{"compound": "Ga4PAs2Sb", "space_group": "Pm", "system": "neutral antimony antisite on the arsenic site (site 1 of 2), (001) biaxial strain ε = -2.4% (indexed on the ordered crystal's axes), 32 atoms per cell, elemental reference states", "method": "PBEsol", "remark": "doubtful: it includes the strain energy of another functional's geometry", "defect formation energy [eV]": 0.42}